DFT results

According to HSE06 + Boltzmann transport with a constant mean free path, C15 LaRh2 (r2SCAN structure) (remark: the same calculation in r2SCAN missed its lab check) has an apparent carrier concentration from the magnitude of the mean Hall coefficient at 295 K of 2.34 ×10²² cm⁻³ and a Hall-effect mobility at 295 K per nm of carrier mean free path of 1.49 cm²/Vs.
According to RPBE on r2SCAN+rVV10 geometries, the CoSi2(111)/Pca2_1-ZrO2(111)/CoSi2(111) junction in short circuit with Si termination of both electrodes (6 cation planes thick, fluorite-type CoSi2 strained to fit the film, abrupt single-domain model, polarization counted from cubic fluorite) (remark: the same calculation in r2SCAN+rVV10 missed its lab check; includes any change in the interface's bonding) has a change in the interfacial barrier E_C − E_F on ferroelectric switching (P away from minus toward the electrode) of -0.09 eV.
According to r2SCAN+rVV10, tetragonal (P42/nmc) ZrO2:Mg with Mg at a cation-site fraction of 6.25% and compensating V_O at an O-site fraction of 3.12% (clamped to the polar phase's (111) plane at -2% biaxial strain, in its own lowest orientation, one quasi-random Zr30Mg2O62 cell) has a mean q_B(Mg) of 1.77 e, a mean q_B(Zr) of 2.69 e and a mean q_B(O) of -1.36 e.
At the ωB97M-V//ωB97X-D3(BJ) level, the gas-phase dissociation TiCl3(OCH2CF3)⁺ (rearranged) → TiCl3⁺ + OCH2CF3 (remark: not checked against measurements) shows a dissociation energy D_0 of 2.27 eV.
According to HSE06 (relaxed in HSE06), substitutional N on the O site in amorphous In-Zn-O (In:Zn = 1:3) (at an O site originally bonded to Zn at 1.95 Å, Zn at 2.00 Å, Zn at 2.03 Å, In at 2.05 Å) (remark: a learned potential made the glass; not checked against measurements, and a related check on crystals missed; one site in one model) has an energy change on filling the oxygen vacancy from ½N2 (charge 0 before and -1 after, Fermi level at the conduction band edge, negative if favourable) of 0.76 eV and an energy change on filling the oxygen vacancy from ½N2 (charge +2 before and -1 after, Fermi level at the conduction band edge, negative if favourable) of 0.27 eV.
At the ωB97X-D3(BJ) level, the insertion channel of the gas-phase SiH2 + RhH(CO)4 reaction leading to Rh(SiH3)(CO)4 shows an internuclear distance R(Rh-H) of the ruptured bond in the reaction product of 3.25 Å, a Mayer bond order of the broken Rh-H bond in the product of 0.00, a r_Rh–Si (new bond, product geometry) of 2.40 Å, a BO_Mayer(Rh–Si) of the new bond in the product of 0.79, a r_Si–H (new bond, product geometry) of 1.49 Å and a BO_Mayer(Si–H) of the new bond in the product of 0.94.
According to transition-state theory on rev-vdW-DF2//r2SCAN+rVV10, Mo(C6H6)2 adsorbed on a full inhibitor layer of (dimethylamino)trimethylsilane (bound by SiMe3(NMe2) → SiC5H14N* + ½ H2; 2.0 per nm²), less one molecule per cell, on clean W(110) (1.48 nm² cell, gas at 10 Pa) (remark: not checked against measurements; a structure isn't fully relaxed; with estimated vibrations) has a log10(θ) at adsorption-desorption equilibrium for the intact molecule, 250 °C, reactions ignored of 0.0.
According to RPBE//rev-vdW-DF2, CH3NC* → CH2NC* + H* on Ni(111) has an energy barrier for the surface reaction from the adsorbed initial state of 1.57 eV.
According to r2SCAN ΔSCF on r2SCAN+rVV10 geometries, an O atom (bonded to H and C, and to Al of the surface) of intact adsorbed acetylacetone (enol) on clean (10-10) surface of AlN (coverage 1.08 per nm²) (remark: not checked against measurements; at best metastable, as a reacted form is lower) has a core-level O 1s binding-energy shift (relative to O bonded to H and C in gaseous Hacac) of 0.20 eV, an initial-state part of the O 1s shift (relative to O bonded to H and C in gaseous Hacac) of 1.53 eV and a final-state (screening) part of the O 1s shift (relative to O bonded to H and C in gaseous Hacac) of -1.33 eV.
According to r2SCAN+rVV10, a C atom (bonded to H and 2 N; C-N 1.32 to 1.33 Å) of intact adsorbed 1,2,4-triazole on Ru(0001), with a quarter layer of O in hcp hollows (2×2) (coverage 0.99 per nm²) has a length of the C–H bond of 1.08 Å and a vertical position with respect to the top non-H surface atom prior to adsorption of 3.1 Å.
At the ωB97X-D3(BJ) level, the reactant complex of the gas-phase protolysis Co(acac)2 + N2H4 → Co(NH2NH)(acac) + Hacac (quartet; Hacac: acetylacetone (enol), acac: acetylacetonate) shows a molar entropy at 298 K and 1 bar referenced to the isolated reactants of -139.7 J/(mol K), a net charge of the first reactant fragment from Hirshfeld population analysis of -0.20 e and a net unpaired spin population on the atoms from the first reactant of 2.94.
According to HISS, the C_i defect in corundum (Al2O3) (net spin 0 μB at charge 0 and 1 μB at charge -1) (remark: this method missed its lab check) has an acceptor ionization energy (0/-1) of 5.54 eV and a (0/-1) level's depth below the conduction band minimum of 3.90 eV.
According to B3LYP-D4/C-PCM, the intermediate in the aqueous cleavage of the Si-Si bond of Si(SiH3)(SnH3)(OH)-SiH3 (a cluster model of SiGeSn) by water (3 further explicit waters, in pure water, direct path with no adduct; at this point: with the bond broken and a new group on the center) has a Si–Si distance to the leaving group of 4.060 Å.
According to optB88-vdW//rev-vdW-DF2, CH2CCH(ads) on CoSi2(110) with Co/Si termination (remark: the same calculation in rev-vdW-DF2 missed its lab check) has a formation energy with CH4(g) and H2(g) as reference states of 3.07 eV.
According to rev-vdW-DF2, the CoAl(110) slab with one Sb atom substituted at the Al site 4.1 Å below its Al/Co-terminated surface (remark: this method missed its lab check on pure metals) has an E_form(Sb_Al) with respect to SbH3(g) − 3/2 H2(g) and solid Al of 0.66 eV.
According to ωB97M-V//r2SCAN+rVV10, the etch step (*CH2)2(*O)SiF + H(g) → (*CH2)(*O)SiHF + *CH2• (H• breaking the Si-C back bond, from the Si side; CH2 in place of two of the site's O neighbours) on hydroxylated α-cristobalite SiO2(101) with 4.9 single silanols per nm² (1.63 nm² cell) (remark: not checked against measurements) has an E_ads of the reactant prior to reaction (more negative = stronger binding) of 0.04 eV and a reaction energy relative to the separated reactants of 0.22 eV.
At the rev-vdW-DF2 level, a stack of 5 MoS2 monolayers arranged as AbA CaC AcA CaC AbA (sites lettered from the bottom, anions in capitals) (remark: not checked against measurements) shows an in-plane lattice constant held at the single-layer value of 3.163 Å, an interlayer E_bind (per interface) of 22.71 meV/Å², a dipole potential step (upper vacuum relative to lower vacuum) of 0.0 mV and a vertical 2D polarization (up is positive) of 0.000 pC/m.
According to transition-state theory on r2SCAN+rVV10, H2 adsorbed on amorphous Ta2O5 with 4.7 OH per nm², carrying the product of O-H* + Ru(EtCp)2 → O-Ru(EtCp)* + EtCpH (1.27 nm² cell) (remark: not checked against measurements; one patch of a glass that a learned potential made; the adsorbed molecule has a nearly broken bond; the slab has a lower form) has an Arrhenius activation energy of molecular desorption at 250 °C of 0.42 eV, a log10 of the prefactor of molecular desorption in s⁻¹ at 250 °C of 15.6, a base-10 logarithm of the rate constant for desorption of the intact molecule in s⁻¹ at 150 °C of 10.5, a base-10 logarithm of the rate constant for desorption of the intact molecule in s⁻¹ at 250 °C of 11.5, a base-10 logarithm of the rate constant for desorption of the intact molecule in s⁻¹ at 350 °C of 12.1 and a base-10 logarithm of the rate constant for desorption of the intact molecule in s⁻¹ at 450 °C of 12.6.
According to DFT-PBEsol, wurtzite GaN with Sc on 50% of the cation sites ((0001) film at -1% biaxial strain, one quasi-random Ga24Sc24N48 cell) (remark: not checked against measurements) has a lattice parameter a of 3.347 Å and a c of 5.176 Å.
At the harmonic transition-state theory on optB88-vdW//rev-vdW-DF2 level, the reaction Ru(Cp)* + H* → Ru* + CpH* on Al-terminated RuAl(100) (remark: the same calculation in rev-vdW-DF2 missed its lab check on barriers; the path may rise further; only an estimate, as no saddle converged) shows a log10 of the site-normalized forward rate constant in s⁻¹ at unit coverages, 200 °C of -12.0, a log10 of the site-normalized forward rate constant in s⁻¹ at unit coverages, 300 °C of -7.4, a log10 of the site-normalized forward rate constant in s⁻¹ at unit coverages, 400 °C of -4.1 and a base-10 logarithm of the per-site reverse rate constant in s⁻¹ at 300 °C and unit coverages of 6.1.
At the DFT (r2SCAN) level, the Ru-doped Σ9 (221)[1-10] symmetric tilt grain boundary in bcc Mo (substituting for Mo, 3.36 solute atoms per nm²) shows a shortest Ru–Mo interatomic distance of 2.39 Å, a net atomic charge of the Ru solute from Bader analysis of -0.99 e and a solute-induced expansion normal to the boundary (relative to the clean boundary) of -0.05 Å.
According to r2SCAN-D4//ωB97X-D3(BJ), the formation of SiHI2 and H2O from SiH2I2 and OH via gas-phase abstraction has a Δ_rH(298 K) of -133.9 kJ mol⁻¹.
According to PBE0-D3(BJ)/SMD//B3LYP-D4, Si-O scission by H2F3⁻(aq) in Si(CH3)3-OSi(OH)3 (silylated oxide/low-k cluster model) (3 further explicit waters, etchant at 1 mol/L, direct path with no adduct) (remark: this method missed its lab check) has an overall free-energy barrier ΔG‡ (25 °C, largest climb from the reactants or any earlier minimum) of 88.0 kJ mol⁻¹ and a log10 of the reaction rate per bond in 1/s from the Eyring equation at 25 °C with 1 M etchant of -2.6.
According to DFT (r2SCAN), an H atom (of a hydroxyl; nearest O at 0.976 and 2.07 Å; its O has In at 2.14 Å (which has 5 O), In at 2.35 Å (6 O), In at 2.41 Å (6 O)) at interstitial H (charge -1; as a hydroxyl; nearest metals In at 2.4 Å, In at 2.6 Å, Zn at 2.6 Å, In at 2.6 Å and In at 3.3 Å) in amorphous In-Ga-Zn oxide (In:Ga:Zn = 2:1:1) (remark: such values missed their lab check, which had only other elements; a learned potential made the glass; it may ionize in a larger cell; metals trap two of the electrons, and in HSE06 such forms are almost never as stable as charge +1) has an electric quadrupole coupling constant C_Q of the ²H nucleus of 0.264 MHz and an EFG asymmetry parameter η of 0.01.